Computed values

Ba2CuAgAs2 (barium copper silver arsenide) (space group P-6m2) / r2SCAN + spin-orbit coupling / energy separation of the spin-split valence bands: 0.00 meV / conduction band spin-splitting energy: 0.00 meV
anticotunnite Na2S / r2SCAN + spin-orbit coupling / energy separation of the spin-split valence bands: 0.00 meV / k-linear spin-splitting coefficient of the valence band: 0.00 eV Å / conduction band spin-splitting energy: 0.00 meV / conduction-band spin-splitting constant α: 0.00 eV Å
Sr2Bi2O2Se3 (space group C2/m) / r2SCAN + spin-orbit coupling / energy separation of the spin-split valence bands: 0.00 meV / k-linear spin-splitting coefficient of the valence band: 0.00 eV Å / conduction band spin-splitting energy: 0.00 meV / conduction-band spin-splitting constant α: 0.00 eV Å
K2IrCl5·H2O (space group Pnma) / r2SCAN + spin-orbit coupling / energy separation of the spin-split valence bands: 0.00 meV / k-linear spin-splitting coefficient of the valence band: 0.00 eV Å / conduction band spin-splitting energy: 0.00 meV / conduction-band spin-splitting constant α: 0.00 eV Å
NaLiPbBr4 (sodium lithium lead bromide) (space group Imma) / r2SCAN + spin-orbit coupling / energy separation of the spin-split valence bands: 0.00 meV / k-linear spin-splitting coefficient of the valence band: 0.00 eV Å / conduction band spin-splitting energy: 0.00 meV / conduction-band spin-splitting constant α: 0.00 eV Å
Rb2AgBrF8 (space group Immm) / r2SCAN + spin-orbit coupling / energy separation of the spin-split valence bands: 0.00 meV / k-linear spin-splitting coefficient of the valence band: 0.00 eV Å / conduction band spin-splitting energy: 0.00 meV / conduction-band spin-splitting constant α: 0.00 eV Å
BaAcF5 (barium actinium fluoride) (space group C2/c) / r2SCAN + spin-orbit coupling / energy separation of the spin-split valence bands: 0.00 meV / k-linear spin-splitting coefficient of the valence band: 0.00 eV Å / conduction band spin-splitting energy: 0.00 meV / conduction-band spin-splitting constant α: 0.00 eV Å
C12H13BrO2 (space group C2) / r2SCAN + spin-orbit coupling / energy separation of the spin-split valence bands: 3 meV / conduction band spin-splitting energy: 0.00 meV
CaAc2ZrO6 (calcium actinium zirconium oxide) (space group P21/c) / r2SCAN + spin-orbit coupling / energy separation of the spin-split valence bands: 0.00 meV / k-linear spin-splitting coefficient of the valence band: 0.00 eV Å / conduction band spin-splitting energy: 0.00 meV / conduction-band spin-splitting constant α: 0.00 eV Å
Cs2HgH2Br6 (space group C2/m) / r2SCAN + spin-orbit coupling / energy separation of the spin-split valence bands: 0.00 meV / k-linear spin-splitting coefficient of the valence band: 0.00 eV Å / conduction band spin-splitting energy: 0.00 meV / conduction-band spin-splitting constant α: 0.00 eV Å
KBa4(BO3)3 (space group Ama2) / r2SCAN + spin-orbit coupling / energy separation of the spin-split valence bands: 0.00 meV / conduction band spin-splitting energy: 0.00 meV
HgAsS2 (space group C2) / r2SCAN + spin-orbit coupling / energy separation of the spin-split valence bands: 12 meV / conduction band spin-splitting energy: 2 meV / conduction-band spin-splitting constant α: 0.10 eV Å
RbLaPdO3 (space group C2/m) / r2SCAN + spin-orbit coupling / energy separation of the spin-split valence bands: 0.00 meV / k-linear spin-splitting coefficient of the valence band: 0.00 eV Å / conduction band spin-splitting energy: 0.00 meV / conduction-band spin-splitting constant α: 0.00 eV Å
SrAs (strontium arsenide) (space group P-6m2) / r2SCAN + spin-orbit coupling / energy separation of the spin-split valence bands: 0.00 meV / conduction band spin-splitting energy: 0.00 meV
Rb5AsSe4Cl2 (space group Amm2) / r2SCAN + spin-orbit coupling / energy separation of the spin-split valence bands: 3 meV / k-linear spin-splitting coefficient of the valence band: 0.10 eV Å / conduction band spin-splitting energy: 0.00 meV
RbLi2H3 (rubidium lithium hydride) (space group I4/mmm) / r2SCAN + spin-orbit coupling / energy separation of the spin-split valence bands: 0.00 meV / k-linear spin-splitting coefficient of the valence band: 0.00 eV Å / conduction band spin-splitting energy: 0.00 meV / conduction-band spin-splitting constant α: 0.00 eV Å